First-principles data

Lithium incorporated on the zinc sublattice adjacent to silicon incorporated on the gallium sublattice (LiZn–SiGa) in monoclinic InGaZnO4 (P2/m) (cation-ordered structure, total magnetic moment 1 μB for q = +1 and 0 μB for q = 0) was studied in HISS (remark: from an extrapolated curve; such values missed their lab check), where its E_rel (q = +1, from the q = 0 geometry) equals 1.61 eV and its Huang–Rhys factor S for relaxation in charge state +1 from the geometry of charge state 0 equals 54.
Magnesium incorporated on the gallium sublattice adjacent to a missing nitrogen atom (MgGa–VN) in wurtzite GaN (P63mc) (spin magnetic moments of 1 and 0 μB in charge states +1 and 0, respectively) was studied in r²SCAN (remark: one charge is never the lowest (negative U); from an extrapolated curve; such values missed their lab check), where its E_rel (q = +1, from the q = 0 geometry) equals 0.71 eV and its Huang–Rhys factor S for relaxation in charge state +1 from the geometry of charge state 0 equals 29.
Within DD-r2SCAN, zinc incorporated on the zirconium sublattice (ZnZr) in monoclinic ZrO2 (spin magnetic moments of 2 and 1 μB in charge states +2 and +1, respectively) (remark: the same atoms are lower as another defect; one charge is never the lowest (negative U); from an extrapolated curve; such values missed their lab check) is found to have an E_rel (q = +2, from the q = +1 geometry) of 1.34 eV and a Huang–Rhys factor S for relaxation in charge state +2 from the geometry of charge state +1 of 42.
Within HISS, arsenic incorporated on the silicon sublattice adjacent to chlorine incorporated on the carbon sublattice (AsSi–ClC) in 4H-SiC (on the hexagonal site of Si and the quasi-cubic site of C, magnetic moment 0 μB at charge +2 and 1 μB at charge +1, metastable configuration at charge +1) (remark: such values missed their lab check) is found to have an E_rel (q = +2, from the q = +1 geometry) of 0.82 eV, a Huang–Rhys factor S for relaxation in charge state +2 from the geometry of charge state +1 of 15, an effective phonon energy ħΩ in charge state +2, along the +2/+1 configuration coordinate of 50 meV, an E_rel (q = +1, from the q = +2 geometry) of 0.49 eV, a Huang–Rhys factor S for relaxation in charge state +1 from the geometry of charge state +2 of 9.7 and an effective phonon energy ħΩ in charge state +1, along the +2/+1 configuration coordinate of 45 meV.
Fe on B's site in BN (F-43m) (net spin 0 μB at charge +1 and 1 μB at charge 0, in a metastable form at charge 0) was studied in r²SCAN (remark: such values missed their lab check), where its E_rel (q = +1, from the q = 0 geometry) equals 0.52 eV, its Huang–Rhys factor S for relaxation in charge state +1 from the geometry of charge state 0 equals 6.4, its effective phonon energy ħΩ in charge state +1, along the +1/0 configuration coordinate equals 67 meV, its E_rel (q = 0, from the q = +1 geometry) equals 0.53 eV, its Huang–Rhys factor S for relaxation in charge state 0 from the geometry of charge state +1 equals 6.4 and its effective phonon energy ħΩ in charge state 0, along the +1/0 configuration coordinate equals 70 meV.
Within DD-r2SCAN, zinc at a substitutional site adjacent to the silicon self-interstitial (Zn(Si)–Si(i)) in diamond cubic Si (Fd-3m) (spin magnetic moments of 1 and 0 μB in charge states +1 and 0, respectively) (remark: it has rearranged away from the named sites; such values missed their lab check) is found to have an E_rel (q = +1, from the q = 0 geometry) of 0.01 eV, a Huang–Rhys factor S for relaxation in charge state +1 from the geometry of charge state 0 of 0.30, an effective phonon energy ħΩ in charge state +1, along the +1/0 configuration coordinate of 35 meV, an E_rel (q = 0, from the q = +1 geometry) of 0.01 eV, a Huang–Rhys factor S for relaxation in charge state 0 from the geometry of charge state +1 of 0.30 and an effective phonon energy ħΩ in charge state 0, along the +1/0 configuration coordinate of 35 meV.
Phosphorus incorporated on the oxygen sublattice (PO) in zincite (ZnO) (spin magnetic moments of 1 and 0 μB in charge states 0 and -1, respectively) was studied in HISS (remark: such values missed their lab check), where its E_rel (q = 0, from the q = -1 geometry) equals 0.71 eV, its Huang–Rhys factor S for relaxation in charge state 0 from the geometry of charge state -1 equals 21, its effective phonon energy ħΩ in charge state 0, along the 0/-1 configuration coordinate equals 28 meV, its E_rel (q = -1, from the q = 0 geometry) equals 0.78 eV, its Huang–Rhys factor S for relaxation in charge state -1 from the geometry of charge state 0 equals 21 and its effective phonon energy ħΩ in charge state -1, along the 0/-1 configuration coordinate equals 31 meV.
Interstitial P in zinc-blende InP (F-43m) (net spin 0 μB at charge +3 and 1 μB at charge +2) was studied in r²SCAN (remark: one charge is never the lowest (negative U); such values missed their lab check), where its E_rel (q = +3, from the q = +2 geometry) equals 0.54 eV and its E_rel (q = +2, from the q = +3 geometry) equals 0.68 eV.
Magnesium incorporated on the silicon sublattice adjacent to interstitial hydrogen (Mg(Si)–H(i)) in β-Si3N4 (P63/m) (net spin moment: 1 μB for charge 0, 0 μB for charge -1, metastable defect configuration for charge 0) was studied in DD-r2SCAN (remark: from an extrapolated curve; such values missed their lab check), where its E_rel (q = 0, from the q = -1 geometry) equals 0.74 eV and its Huang–Rhys factor S for relaxation in charge state 0 from the geometry of charge state -1 equals 9.9.
Mercury incorporated on the tin sublattice (HgSn) in rutile SnO2 (spin magnetic moments of 1 and 2 μB in charge states +1 and 0, respectively) was studied in HSE06 (remark: such values missed their lab check), where its E_rel (q = +1, from the q = 0 geometry) equals 0.77 eV, its Huang–Rhys factor S for relaxation in charge state +1 from the geometry of charge state 0 equals 15, its effective phonon energy ħΩ in charge state +1, along the +1/0 configuration coordinate equals 44 meV, its E_rel (q = 0, from the q = +1 geometry) equals 0.96 eV, its Huang–Rhys factor S for relaxation in charge state 0 from the geometry of charge state +1 equals 19 and its effective phonon energy ħΩ in charge state 0, along the +1/0 configuration coordinate equals 45 meV.
Within DD-r2SCAN, Si on Hf's site next to interstitial H in monoclinic HfO2 (P21/c) (net spin 1 μB at charge 0 and 0 μB at charge -1) (remark: one charge is never the lowest (negative U); such values missed their lab check) is found to have an E_rel (q = 0, from the q = -1 geometry) of 2.30 eV and an E_rel (q = -1, from the q = 0 geometry) of 2.94 eV.
Within r2SCAN+rVV10 with HSE06 band edges, N on Sb's site in AlSb (F-43m) (remark: unreliable, as a larger cell changes the relaxation energy greatly) is found to have a Franck–Condon shift for hole capture at charge -1 of 0.12 eV.